Relaxed structures from a DFT study of these cases:
- W on Ga's site with added H near the interface of amorphous Al2O3 on β-Ga2O3(-201)
- W on Ga's site near the interface of amorphous Al2O3 on β-Ga2O3(-201)

They can include metastable forms and reference structures, such as a clean host or a free molecule. Learned potentials proposed many of the starting structures, and made any amorphous part.

A periodic cell (Al48Ga59O162W, net moment 3 μB), relaxed in r2SCAN:
270
Lattice="10.5862 0 0 0.3246 10.5813 0 0 0 25.3893" pbc="T T T"
Al 0.459 9.922 0.031
Ga 5.971 8.672 0.128
Ga 3.683 6.646 0.22
Ga 9.879 2.241 0.349
Ga 7.828 0.135 0.42
Ga 1.693 4.222 0.453
O 3.385 4.844 0.81
O 5.452 6.931 0.777
O 7.609 9.065 1.028
O 0.986 2.655 1.079
O 0.403 5.505 1.062
O 4.766 9.945 1.093
O 9.59 0.459 1.175
O 3.884 1.901 1.233
O 6.209 4.01 1.151
O 8.392 6.125 1.153
O 6.655 1.428 1.252
O 2.611 7.687 1.271
O 10.493 8.484 1.298
O 1.85 10.42 1.305
O 8.813 3.38 1.394
Ga 6.464 5.874 2.016
Ga 4.348 3.753 2.082
Ga 2.084 1.591 2.228
Ga 1.046 7.179 2.239
Ga 8.697 8.014 2.18
Ga 3.216 9.266 2.162
Ga 5.072 0.784 2.417
Ga 7.276 2.891 2.477
Ga 9.388 4.94 2.472
Ga 10.849 10.104 2.627
O 4.947 5.3 3.12
O 7.129 7.35 3.146
O 2.768 3.204 3.15
O 9.905 6.709 3.248
O 3.323 0.374 3.29
O 5.512 2.517 3.326
O 7.675 4.63 3.349
O 2.082 6.024 3.417
O 4.295 8.18 3.406
O 1.5 8.823 3.397
O 9.267 9.436 3.447
O 0.637 1.068 3.482
O 6.463 10.245 3.498
O 8.334 1.757 3.588
O 10.531 3.922 3.559
Ga 3.794 6.488 3.953
Ga 5.996 8.524 4.009
Ga 7.802 0.092 4.147
Ga 10.018 2.258 4.142
Ga 1.669 4.352 4.065
Ga 3.206 0.52 5.147
Ga 9.765 6.884 5.121
Ga 5.391 2.647 5.185
Ga 7.573 4.769 5.199
Ga 1.394 8.953 5.238
O 4.907 0.958 5.714
O 9.278 5.21 5.727
O 0.86 7.28 5.741
O 7.086 3.084 5.751
O 3.077 9.433 5.752
O 4.237 3.844 5.932
O 1.505 4.491 5.931
O 6.423 5.965 5.937
O 3.677 6.608 5.862
O 8.619 8.058 5.938
O 5.873 8.709 5.893
O 7.7 0.26 5.987
O 2.075 1.719 5.953
O 9.882 2.391 5.989
O 10.806 10.167 5.971
Ga 4.868 5.384 6.929
Ga 1.915 6.236 6.948
Ga 7.068 7.491 6.947
Ga 4.114 8.349 6.933
Ga 0.516 1.138 6.968
Ga 8.125 2.026 7.001
Ga 2.694 3.253 6.96
Ga 10.308 4.147 6.977
Ga 9.245 9.59 6.971
Ga 6.271 10.48 6.961
O 9.333 0.777 7.997
O 6.571 1.438 8.004
O 0.935 2.902 7.984
O 8.758 3.566 8.018
O 3.127 5.026 7.979
O 0.374 5.657 8.018
O 5.295 7.122 7.973
O 2.545 7.777 7.967
O 7.474 9.229 7.983
O 4.736 9.885 7.98
O 1.549 0.079 8.215
O 3.736 2.199 8.206
O 5.901 4.335 8.222
O 8.095 6.434 8.22
O 10.273 8.533 8.221
Ga 3.256 0.506 8.733
Ga 1.389 8.971 8.743
Ga 5.427 2.645 8.764
Ga 7.599 4.761 8.782
Ga 9.794 6.851 8.782
Ga 9.209 0.921 9.845
Ga 0.801 3.056 9.833
Ga 3.001 5.158 9.834
Ga 5.193 7.262 9.829
Ga 7.362 9.374 9.837
O 0.313 1.377 10.422
O 2.502 3.479 10.4
O 6.876 7.699 10.442
O 9.044 9.826 10.432
O 4.677 5.608 10.477
O 5.883 0.013 10.599
O 3.132 0.644 10.608
O 8.066 2.128 10.644
O 5.319 2.782 10.64
O 4.036 8.461 10.614
O 1.254 9.11 10.619
O 10.256 4.253 10.657
O 7.505 4.9 10.667
O 1.882 6.339 10.717
O 9.69 7.002 10.663
Ga 1.353 0.292 11.621
Ga 6.506 1.535 11.631
Ga 3.535 2.365 11.589
Ga 5.769 4.517 11.643
Ga 2.461 7.939 11.61
Ga 4.668 10.006 11.605
Ga 8.704 3.663 11.653
Ga 0.285 5.785 11.691
Ga 7.93 6.643 11.693
Ga 10.093 8.749 11.656
O 2.011 1.8 12.648
O 4.133 3.912 12.62
O 10.721 10.287 12.647
O 4.743 1.182 12.703
O 6.934 3.313 12.741
O 6.36 6.058 12.708
O 8.558 8.177 12.688
O 2.88 9.631 12.66
O 9.153 5.421 12.782
O 0.707 7.532 12.795
O 5.738 8.982 12.83
O 7.539 0.488 12.856
O 9.73 2.604 12.864
O 1.375 4.657 12.86
O 3.536 7.001 12.97
Ga 9.242 0.917 13.357
Ga 0.846 2.978 13.405
Ga 5.299 7.345 13.446
Ga 7.426 9.39 13.423
W 3.116 5.241 13.536
Al 2.779 9.736 14.431
Al 4.655 1.217 14.502
Al 6.869 3.393 14.534
Al 9.131 5.496 14.599
Al 0.543 7.648 14.603
O 4.437 10.162 14.941
O 6.274 1.777 15.013
O 1.288 0.257 15.147
O 8.523 3.883 15.088
O 0.188 5.968 15.13
O 9.085 0.999 15.199
O 0.748 2.95 15.243
O 5.615 4.545 15.217
O 2.154 8.232 15.166
O 8.005 6.68 15.322
O 5.331 7.383 15.303
O 7.261 9.502 15.265
O 3.515 2.332 15.356
O 2.868 5.086 15.387
O 9.976 8.76 15.408
Al 6.428 6.09 15.946
Al 1.84 1.719 16.029
Al 7.291 0.683 16.125
Al 9.618 2.729 16.221
Al 4.08 3.854 16.187
Al 5.551 9.066 16.165
Al 10.491 10.361 16.184
Al 8.453 8.3 16.44
Al 1.289 5.148 16.527
Al 2.324 8.313 16.979
O 5.631 0.128 17.067
O 0.107 1.385 17.131
O 7.959 2.259 17.076
O 10.436 4.173 17.219
O 8.714 10.203 17.241
O 6.732 8.066 17.337
O 3.939 9.044 17.256
O 6.921 5.232 17.398
O 1.485 6.781 17.364
O 2.619 4.135 17.473
O 1.03 9.468 17.455
O 2.6 1.035 17.554
O 5.08 3.502 17.712
O 9.298 7.183 17.712
Al 4.082 0.131 17.929
Al 6.972 3.389 18.125
Al 1.067 0.432 18.302
Al 8.197 5.932 18.374
Al 0.313 7.411 18.714
Al 7.788 0.52 18.832
Al 3.784 4.099 18.772
Al 10.189 4.085 18.958
O 8.438 4.244 19.014
Al 6.611 8.258 19.119
O 6.618 1.892 19.179
O 10.69 5.731 19.569
O 2.089 7.896 19.624
O 4.36 0.431 19.672
O 4.155 5.556 19.671
O 7.465 6.794 19.727
O 4.907 8.332 19.71
O 7.537 9.616 19.707
O 9.145 0.675 19.887
O 0.456 2.855 19.871
O 10.287 8.577 19.93
O 1.166 0.159 19.966
O 3.47 2.915 20.031
Al 3.593 7.17 20.129
Al 5.206 2.048 20.291
Al 1.923 3.05 20.848
Al 4.406 9.702 20.806
Al 10.521 1.255 20.919
Al 1.22 9.091 20.866
Al 9.046 9.591 20.881
O 5.802 3.708 20.962
Al 5.022 5.288 21.35
Al 0.318 5.809 21.322
Al 7.978 6.484 21.404
O 1.655 4.646 21.681
O 9.231 5.224 21.836
O 4.083 6.852 21.806
O 2.91 9.41 21.773
O 8.637 8.019 21.931
O 10.592 10.223 21.925
O 5.391 1.46 21.981
O 1.558 1.8 21.971
O 0.9 7.318 22.001
O 6.4 6.225 22.082
O 5.548 9.301 22.079
O 9.487 2.195 22.233
O 8.139 10.544 22.31
Al 6.158 0.054 22.75
Al 5.602 3.12 22.77
O 4.284 4.393 22.767
Al 5.48 7.632 22.836
Al 8.885 3.719 22.9
Al 9.251 0.636 23.225
Al 2.645 4.744 23.184
O 7.188 3.689 23.487
Al 3.1 9.397 23.567
Al 1.736 1.702 23.696
Al 0.978 7.358 23.739
Al 8.624 8.27 23.686
O 6.914 7.948 23.994
O 3.056 0.517 24.103
O 2.061 3.39 24.157
O 2.193 6.124 24.21
O 9.865 7.021 24.235
O 4.266 8.149 24.186
O 1.52 8.942 24.258
O 0.232 1.01 24.359
O 5.271 2.402 24.409
O 9.757 4.132 24.398
O 9.408 9.712 24.399
O 6.202 10.484 24.5
O 8.259 1.655 24.668
Al 4.492 0.954 25.151
Al 6.82 2.866 25.152
Al 9.585 5.637 25.295

A periodic cell (Al48Ga59O162W, charge -1, net moment 2 μB), relaxed in r2SCAN:
270
Lattice="10.5862 0 0 0.3246 10.5813 0 0 0 25.3893" pbc="T T T"
Al 0.459 9.919 0.031
Ga 5.97 8.672 0.128
Ga 3.683 6.644 0.221
Ga 9.878 2.237 0.349
Ga 7.827 0.134 0.418
Ga 1.694 4.218 0.457
O 3.387 4.841 0.804
O 5.455 6.929 0.769
O 7.611 9.063 1.022
O 0.987 2.648 1.073
O 6.209 4.009 1.149
O 0.404 5.503 1.056
O 8.393 6.123 1.148
O 4.767 9.946 1.09
O 9.59 0.457 1.171
O 6.656 1.428 1.249
O 3.885 1.899 1.232
O 2.611 7.689 1.265
O 10.495 8.484 1.293
O 1.851 10.419 1.302
O 8.81 3.379 1.386
Ga 6.464 5.873 2.015
Ga 4.349 3.752 2.083
Ga 2.086 1.589 2.229
Ga 1.048 7.179 2.242
Ga 8.698 8.013 2.181
Ga 3.217 9.264 2.166
Ga 5.073 0.783 2.421
Ga 7.277 2.89 2.48
Ga 9.388 4.94 2.473
Ga 10.852 10.103 2.629
O 2.768 3.204 3.143
O 4.947 5.3 3.114
O 7.129 7.349 3.141
O 9.906 6.708 3.244
O 3.325 0.374 3.29
O 5.514 2.515 3.326
O 7.674 4.628 3.347
O 2.087 6.02 3.408
O 4.301 8.175 3.398
O 1.503 8.822 3.396
O 9.268 9.436 3.441
O 0.638 1.067 3.477
O 10.536 3.916 3.548
O 6.468 10.241 3.494
O 8.34 1.754 3.583
Ga 3.797 6.485 3.959
Ga 5.998 8.52 4.016
Ga 10.022 2.257 4.146
Ga 1.672 4.351 4.069
Ga 7.805 0.09 4.151
Ga 9.766 6.88 5.125
Ga 3.21 0.521 5.153
Ga 5.394 2.648 5.19
Ga 7.572 4.768 5.201
Ga 1.401 8.949 5.243
O 4.916 0.954 5.709
O 7.093 3.078 5.748
O 9.282 5.199 5.712
O 0.867 7.271 5.726
O 3.089 9.428 5.738
O 4.24 3.843 5.934
O 1.508 4.487 5.929
O 6.422 5.964 5.937
O 3.68 6.606 5.861
O 8.618 8.058 5.931
O 5.876 8.706 5.896
O 7.707 0.259 5.989
O 2.079 1.721 5.952
O 9.891 2.387 5.99
O 10.811 10.165 5.97
Ga 4.866 5.386 6.939
Ga 4.117 8.351 6.94
Ga 0.526 1.134 6.977
Ga 8.131 2.02 7.005
Ga 2.698 3.254 6.971
Ga 10.311 4.142 6.977
Ga 1.914 6.235 6.955
Ga 7.071 7.487 6.956
Ga 9.252 9.583 6.976
Ga 6.276 10.478 6.966
O 2.54 7.789 7.943
O 9.345 0.773 7.998
O 6.578 1.434 8.009
O 0.946 2.904 7.991
O 8.762 3.558 8.013
O 3.128 5.027 7.982
O 0.362 5.656 7.995
O 5.291 7.118 7.978
O 7.479 9.228 7.98
O 4.741 9.889 7.978
O 1.564 0.07 8.208
O 3.744 2.189 8.205
O 5.906 4.33 8.217
O 8.11 6.423 8.203
O 10.281 8.52 8.212
Ga 3.263 0.499 8.759
Ga 5.43 2.643 8.768
Ga 7.607 4.757 8.777
Ga 9.803 6.844 8.802
Ga 1.39 8.969 8.756
Ga 0.831 3.067 9.847
Ga 2.985 5.183 9.849
Ga 5.181 7.259 9.846
Ga 7.362 9.364 9.839
Ga 9.235 0.916 9.85
O 0.341 1.383 10.407
O 2.535 3.491 10.41
O 6.876 7.685 10.407
O 9.047 9.823 10.413
O 4.67 5.599 10.492
O 1.788 6.404 10.535
O 3.147 0.649 10.623
O 5.353 2.757 10.637
O 7.533 4.868 10.647
O 4.003 8.473 10.571
O 1.234 9.146 10.618
O 6.21 10.55 10.645
O 8.105 2.103 10.682
O 10.291 4.261 10.67
O 9.663 7.003 10.667
Ga 2.408 7.931 11.549
Ga 6.524 1.51 11.644
Ga 3.565 2.352 11.594
Ga 5.82 4.516 11.642
Ga 1.355 0.332 11.655
Ga 8.743 3.67 11.67
Ga 0.321 5.821 11.699
Ga 7.939 6.657 11.691
Ga 10.063 8.782 11.686
Ga 4.654 9.952 11.651
O 2.017 1.873 12.647
O 10.703 10.338 12.635
O 4.756 1.137 12.718
O 6.981 3.288 12.742
O 4.266 3.811 12.665
O 6.421 6.051 12.666
O 8.513 8.206 12.671
O 2.864 9.667 12.658
O 9.172 5.417 12.788
O 0.616 7.586 12.781
O 7.525 0.458 12.884
O 9.803 2.654 12.889
O 1.504 4.853 12.851
O 3.287 6.972 12.866
O 5.632 8.826 12.866
Ga 9.234 0.972 13.347
Ga 0.936 3.164 13.385
Ga 7.312 9.345 13.407
Ga 5.09 7.119 13.463
W 3.399 5.159 13.664
Al 2.78 9.731 14.425
Al 4.652 1.219 14.508
Al 6.852 3.398 14.521
Al 9.123 5.499 14.597
Al 0.549 7.633 14.585
O 6.266 1.79 15.029
O 4.426 10.176 14.961
O 1.282 0.254 15.142
O 8.495 3.891 15.104
O 10.766 5.963 15.141
O 9.083 1.021 15.197
O 0.768 2.993 15.236
O 5.548 4.542 15.186
O 2.151 8.233 15.164
O 7.996 6.68 15.327
O 5.321 7.41 15.343
O 7.248 9.511 15.26
O 3.516 2.333 15.373
O 9.98 8.753 15.402
O 2.908 5.07 15.476
Al 6.398 6.106 15.928
Al 1.826 1.725 16.012
Al 7.295 0.675 16.108
Al 9.614 2.732 16.207
Al 5.55 9.066 16.157
Al 10.498 10.358 16.158
Al 4.053 3.825 16.26
Al 8.451 8.3 16.422
Al 1.287 5.127 16.519
Al 2.325 8.304 16.968
O 5.635 0.129 17.078
O 0.114 1.389 17.114
O 7.962 2.244 17.099
O 10.417 4.17 17.22
O 8.72 10.201 17.228
O 6.75 8.076 17.346
O 3.932 9.046 17.271
O 6.899 5.223 17.372
O 1.489 6.771 17.369
O 2.599 1.036 17.545
O 2.582 4.091 17.536
O 1.029 9.462 17.45
O 9.296 7.179 17.707
O 5.07 3.501 17.753
Al 4.077 0.13 17.922
Al 6.971 3.387 18.13
Al 1.07 0.428 18.285
Al 8.171 5.943 18.345
Al 0.307 7.41 18.701
Al 7.788 0.532 18.807
Al 3.766 4.097 18.81
Al 10.176 4.096 18.956
O 8.422 4.263 19.01
Al 6.612 8.271 19.114
O 6.618 1.899 19.193
O 10.692 5.734 19.57
O 2.089 7.9 19.633
O 4.355 0.437 19.671
O 4.15 5.559 19.687
O 7.456 6.797 19.717
O 4.909 8.334 19.715
O 7.536 9.629 19.703
O 9.139 0.68 19.878
O 0.437 2.866 19.881
O 10.286 8.579 19.922
O 1.159 0.167 19.954
O 3.466 2.913 20.068
Al 3.593 7.178 20.133
Al 5.204 2.049 20.296
Al 4.405 9.708 20.802
Al 10.511 1.259 20.908
Al 1.906 3.052 20.855
Al 1.218 9.097 20.854
Al 9.042 9.598 20.867
O 5.799 3.713 20.971
Al 0.315 5.814 21.319
Al 5.022 5.295 21.358
Al 7.976 6.486 21.39
O 1.651 4.649 21.687
O 9.227 5.226 21.831
O 4.083 6.86 21.813
O 2.908 9.419 21.77
O 8.634 8.021 21.921
O 10.588 10.226 21.915
O 5.39 1.463 21.985
O 1.545 1.799 21.974
O 0.895 7.321 22.001
O 6.402 6.231 22.08
O 5.546 9.308 22.078
O 9.478 2.196 22.23
O 8.138 10.544 22.307
Al 6.159 0.058 22.75
Al 5.6 3.124 22.774
O 4.285 4.402 22.778
Al 5.481 7.639 22.835
Al 8.881 3.721 22.897
Al 9.251 0.635 23.221
Al 2.643 4.746 23.188
O 7.186 3.691 23.49
Al 3.1 9.401 23.564
Al 1.733 1.702 23.697
Al 0.977 7.36 23.738
Al 8.624 8.271 23.677
O 6.915 7.953 23.989
O 3.057 0.52 24.102
O 2.061 3.389 24.156
O 2.192 6.128 24.207
O 9.863 7.022 24.231
O 4.269 8.158 24.184
O 1.52 8.944 24.254
O 0.23 1.008 24.356
O 5.271 2.403 24.411
O 9.757 4.136 24.39
O 9.41 9.71 24.393
O 6.203 10.486 24.498
O 8.259 1.653 24.664
Al 4.493 0.953 25.153
Al 6.822 2.865 25.155
Al 9.586 5.636 25.291

A periodic cell (Al48Ga59O162W, charge +3), relaxed in r2SCAN:
270
Lattice="10.5862 0 0 0.3246 10.5813 0 0 0 25.3893" pbc="T T T"
Al 0.455 9.945 0.027
Ga 5.969 8.685 0.128
Ga 3.68 6.66 0.21
Ga 9.882 2.262 0.349
Ga 7.826 0.149 0.419
Ga 1.691 4.237 0.45
O 3.377 4.861 0.83
O 5.444 6.95 0.795
O 7.599 9.084 1.047
O 0.984 2.68 1.106
O 0.397 5.519 1.08
O 4.764 9.951 1.105
O 9.588 0.475 1.185
O 3.883 1.915 1.242
O 6.214 4.021 1.156
O 8.389 6.14 1.166
O 6.651 1.433 1.268
O 2.615 7.688 1.287
O 10.487 8.494 1.309
O 1.849 10.433 1.317
O 8.834 3.385 1.43
Ga 6.466 5.886 2.008
Ga 4.347 3.762 2.079
Ga 3.217 9.275 2.149
Ga 2.085 1.601 2.228
Ga 1.042 7.182 2.227
Ga 8.696 8.024 2.175
Ga 5.079 0.791 2.403
Ga 7.28 2.899 2.467
Ga 9.397 4.945 2.468
Ga 10.849 10.112 2.623
O 4.954 5.303 3.136
O 2.782 3.203 3.183
O 7.133 7.354 3.163
O 3.328 0.38 3.296
O 5.518 2.524 3.335
O 9.907 6.713 3.258
O 7.683 4.635 3.36
O 2.07 6.042 3.449
O 4.281 8.199 3.437
O 1.497 8.828 3.401
O 0.643 1.069 3.503
O 9.272 9.44 3.465
O 6.449 10.266 3.529
O 8.322 1.78 3.62
O 10.524 3.947 3.601
Ga 3.792 6.496 3.928
Ga 5.995 8.534 3.987
Ga 7.803 0.102 4.127
Ga 10.019 2.266 4.123
Ga 1.671 4.358 4.057
Ga 3.215 0.506 5.135
Ga 9.777 6.881 5.109
Ga 5.403 2.64 5.175
Ga 7.593 4.763 5.19
Ga 1.399 8.949 5.222
O 4.896 0.97 5.754
O 7.08 3.098 5.792
O 9.28 5.225 5.773
O 0.853 7.292 5.78
O 3.065 9.438 5.794
O 1.52 4.488 5.947
O 3.68 6.598 5.873
O 8.632 8.048 5.947
O 5.874 8.701 5.893
O 7.703 0.26 5.984
O 2.097 1.698 5.982
O 9.899 2.393 5.991
O 4.258 3.824 5.971
O 6.442 5.948 5.957
O 10.819 10.158 5.984
Ga 0.52 1.131 6.948
Ga 2.706 3.234 6.95
Ga 4.887 5.376 6.913
Ga 1.929 6.228 6.932
Ga 7.075 7.49 6.921
Ga 4.123 8.33 6.917
Ga 9.246 9.592 6.941
Ga 6.279 10.467 6.941
Ga 8.139 2.018 6.982
Ga 10.331 4.139 6.967
O 9.342 0.778 7.989
O 6.591 1.419 8.025
O 0.957 2.903 7.998
O 8.789 3.549 8.035
O 3.135 5.018 7.994
O 5.297 7.107 7.972
O 2.558 7.744 8.014
O 7.476 9.224 7.973
O 4.755 9.857 7.995
O 0.405 5.649 8.06
O 1.541 0.085 8.235
O 8.087 6.444 8.229
O 10.261 8.551 8.224
O 3.729 2.205 8.262
O 5.902 4.337 8.258
Ga 3.265 0.483 8.689
Ga 5.444 2.631 8.74
Ga 7.622 4.754 8.734
Ga 9.792 6.861 8.72
Ga 1.387 8.97 8.695
Ga 9.207 0.921 9.82
Ga 0.819 3.033 9.829
Ga 3.067 5.096 9.811
Ga 5.209 7.252 9.809
Ga 7.36 9.382 9.809
O 0.31 1.365 10.425
O 6.88 7.708 10.432
O 9.035 9.835 10.421
O 2.513 3.465 10.465
O 4.713 5.592 10.485
O 5.875 0 10.606
O 3.132 0.576 10.588
O 8.062 2.119 10.637
O 7.566 4.901 10.639
O 9.729 7.012 10.629
O 4.034 8.403 10.64
O 1.249 9.046 10.598
O 5.305 2.795 10.655
O 10.292 4.232 10.681
O 2.067 6.123 11.085
Ga 3.558 2.246 11.502
Ga 1.347 0.269 11.603
Ga 6.517 1.514 11.636
Ga 8.729 3.626 11.645
Ga 5.886 4.521 11.56
Ga 2.451 7.976 11.63
Ga 10.078 8.758 11.624
Ga 4.687 9.947 11.604
Ga 0.185 5.798 11.683
Ga 7.923 6.662 11.674
O 2.033 1.793 12.609
O 4.096 4.044 12.628
O 10.729 10.258 12.63
O 4.739 1.204 12.686
O 6.937 3.313 12.721
O 6.372 6.045 12.675
O 8.571 8.17 12.669
O 2.879 9.604 12.661
O 7.536 0.45 12.84
O 9.154 5.429 12.77
O 0.74 7.484 12.825
O 5.744 8.928 12.832
O 9.731 2.544 12.856
O 1.24 4.594 12.952
O 3.577 6.949 12.997
W 2.924 5.247 13.168
Ga 9.229 0.86 13.373
Ga 7.427 9.363 13.446
Ga 0.824 2.817 13.479
Ga 5.355 7.298 13.515
Al 4.671 1.2 14.501
Al 6.923 3.376 14.536
Al 2.784 9.745 14.451
Al 9.137 5.504 14.6
Al 0.548 7.674 14.649
O 3.093 5.081 14.898
O 4.454 10.146 14.909
O 6.292 1.765 14.974
O 1.306 0.315 15.092
O 8.575 3.878 15.059
O 0.211 5.961 15.139
O 9.082 0.996 15.198
O 5.7 4.532 15.203
O 2.156 8.251 15.191
O 3.535 2.34 15.31
O 0.774 2.995 15.28
O 8.008 6.681 15.306
O 5.329 7.362 15.338
O 7.256 9.492 15.273
O 9.962 8.771 15.423
Al 1.859 1.73 16.031
Al 6.453 6.087 15.974
Al 4.178 3.849 16.086
Al 7.265 0.699 16.151
Al 5.541 9.074 16.192
Al 10.443 10.377 16.234
Al 9.603 2.734 16.255
Al 8.437 8.316 16.476
Al 1.14 5.207 16.616
O 5.611 0.157 17.043
O 7.933 2.3 17.041
Al 2.308 8.353 17.037
O 0.088 1.41 17.124
O 2.711 4.353 17.204
O 10.405 4.17 17.275
O 3.927 9.087 17.251
O 8.7 10.226 17.253
O 6.919 5.241 17.422
O 1.426 6.824 17.357
O 6.724 8.085 17.352
O 1.024 9.53 17.444
O 2.593 1.089 17.553
O 5.065 3.51 17.656
O 9.279 7.183 17.722
Al 4.074 0.169 17.94
Al 6.952 3.401 18.134
Al 1.052 0.486 18.321
Al 8.178 5.943 18.419
Al 3.763 4.175 18.67
Al 0.282 7.428 18.754
Al 7.772 0.528 18.879
Al 10.136 4.086 19.026
O 8.399 4.248 19.047
Al 6.592 8.275 19.148
O 6.597 1.901 19.158
O 4.13 5.601 19.613
O 10.668 5.741 19.579
O 2.07 7.927 19.576
O 4.336 0.469 19.674
O 4.884 8.375 19.702
O 7.524 9.63 19.726
O 7.448 6.816 19.752
O 9.146 0.699 19.894
O 0.452 2.856 19.865
O 3.418 2.978 19.914
O 10.27 8.603 19.941
O 1.164 0.175 19.973
Al 3.574 7.207 20.116
Al 5.176 2.083 20.272
Al 1.924 3.08 20.835
Al 4.392 9.738 20.817
Al 10.524 1.271 20.938
O 5.764 3.729 20.924
Al 1.21 9.115 20.878
Al 9.036 9.606 20.911
Al 4.995 5.309 21.326
Al 0.304 5.829 21.341
Al 7.959 6.499 21.434
O 1.638 4.664 21.679
O 9.221 5.24 21.845
O 4.064 6.867 21.784
O 2.896 9.419 21.771
O 8.628 8.036 21.946
O 10.587 10.242 21.936
O 5.371 1.482 21.962
O 1.576 1.824 21.961
O 0.901 7.343 21.996
O 6.374 6.232 22.087
O 5.533 9.32 22.086
O 9.494 2.214 22.242
O 8.129 10.572 22.315
O 4.26 4.4 22.739
Al 6.144 0.08 22.75
Al 5.584 3.14 22.755
Al 5.465 7.644 22.836
Al 8.879 3.732 22.909
Al 9.241 0.66 23.234
Al 2.63 4.756 23.182
O 7.173 3.7 23.47
Al 3.093 9.408 23.569
Al 1.733 1.718 23.689
Al 0.975 7.377 23.739
Al 8.614 8.286 23.701
O 6.904 7.959 24
O 3.048 0.528 24.105
O 2.05 3.405 24.162
O 2.183 6.133 24.218
O 9.863 7.039 24.24
O 4.253 8.149 24.189
O 1.514 8.958 24.267
O 0.228 1.033 24.367
O 5.255 2.423 24.402
O 9.741 4.143 24.418
O 9.395 9.735 24.41
O 6.193 10.503 24.505
O 8.252 1.682 24.681
Al 4.481 0.975 25.141
Al 6.807 2.884 25.131
Al 9.581 5.658 25.299
